DFT results

With r2SCAN+D3(BJ), we obtain for Nb2WMoSe8 (space group Pmm2, #25) (uniaxial ε_[100] = +2.25%, ε⊥ = 0) an average DOS within approximately ±0.4 eV of the Fermi level of 0.400 states/eV per atom, an energy difference ΔE with respect to the unstrained lattice of 4.887 meV/atom and a uniaxial tensile stress (negative in compression) of 3.538 GPa. Calculations on LiNbIrAl (space group P4_222, #93) with DFT (LDA) yield an average DOS within approximately ±0.4 eV of the Fermi level of 0.523 states/eV per atom. With r2SCAN+rVV10, we obtain for In4B2N5As (space group P3m1) an average DOS within approximately ±0.4 eV of the Fermi level of 0.163 states/eV per atom. Calculations on WSi2 (space group Pnma, #62) (under biaxial strain of -0.8% in the (001) plane) with r2SCAN+rVV10 yield an average DOS within approximately ±0.4 eV of the Fermi level of 0.093 states/eV per atom. Calculations on Hf7W6O30 (space group P3, #143) with vdW-DF3-opt1 yield an average DOS within approximately ±0.4 eV of the Fermi level of 0.203 states/eV per atom. Calculations on W2Mo4AlGa (space group P-1) (Pmmm order) with r2SCAN+SOC yield an average DOS within approximately ±0.4 eV of the Fermi level of 0.421 states/eV per atom. Calculations on Sn2Pt3S5Se5 (space group P3m1, #156) (under 8 GPa) with rev-vdW-DF2 yield an average DOS within approximately ±0.4 eV of the Fermi level of 0.220 states/eV per atom. With PBEsol+SOC, we obtain for Mn2Cu9Sb (space group P4/mmm, #123) (under 3 GPa) an average DOS within approximately ±0.4 eV of the Fermi level of 0.540 states/eV per atom, a largest single-site spin moment (m_max) of 3.609 Bohr magnetons and a maximum magnitude of the site-projected orbital moment of 0.012 Bohr magnetons.